{"formula": "low-density amorphous structure of InGaZnO4 at 5.53 grams per cubic centimetre", "case": "O atom (bonded to 2 In, 1 Ga and 1 Zn; 3.16 Å from the defect) at an O vacancy holding two H (charge 0; as two H on metals; the missing O was bonded to 2 In and 2 Zn; nearest metals In at 2.0 Å, Zn at 2.2 Å, In at 2.3 Å, Zn at 2.5 Å and Zn at 3.5 Å)", "xc": "r2SCAN meta-GGA", "remark": "such values missed their lab check; a learned potential made the glass", "¹⁷O C_Q [MHz]": 1.52, "EFG asymmetry parameter η": 0.49}